DFT results

At the rev-vdW-DF2 level, the bond-breaking step MoOF4* → MoF4* + O* on silicon-precovered molybdenum (110), 10.7 Si nm⁻² (1.12 nm² of surface per periodic cell) (remark: this method missed its lab check on clean surfaces' barriers; the path may rise further; only an estimate, as no saddle converged; further bonds break past the saddle) shows an activation energy (Ea) relative to the adsorbed reactant state of 0.28 eV and a transition-state energy relative to the gas-phase reactant of -0.54 eV.
According to RPBE//rev-vdW-DF2, the reaction Rh(cod)(Cp)* → Rh(cyclo[CCHCHCHCH])(cod)* + H* on Rh(211) precovered with 11.2 H per nm² (1.78 nm² cell, cod: 1,5-cyclooctadiene) (remark: an adsorbate's ring lies on the surface, and has nearly left its metal; the reactant is unbound in this method, so this means little) has an activation energy (Ea) relative to the adsorbed reactant state of 1.86 eV.
According to rev-vdW-DF2, N2H4* → 2 NH2* on F-precovered Ru(0001) (11.8 F/nm²) (1.02 nm² of surface per periodic cell) (remark: this method missed its lab check on clean surfaces' barriers) has an activation energy (Ea) relative to the adsorbed reactant state of 1.60 eV, an activation barrier for the back reaction starting from separately adsorbed products of 1.27 eV and a change in apparent activation energy relative to the clean surface, both measured from the gas phase of -0.06 eV.
According to r2SCAN+rVV10//rev-vdW-DF2, the acetylacetonate complex Ir(acac)(CO)2* splitting into Ir(acac)(CO)* and CO* on Ir(211) precovered to 2.2 Si per nm² (1.82 nm² cell, acac: acetylacetonate) (remark: the same calculation in rev-vdW-DF2 missed its lab check on clean surfaces' barriers) has an activation energy (Ea) relative to the adsorbed reactant state of 0.06 eV and a transition-state energy relative to the gas-phase reactant of -3.97 eV.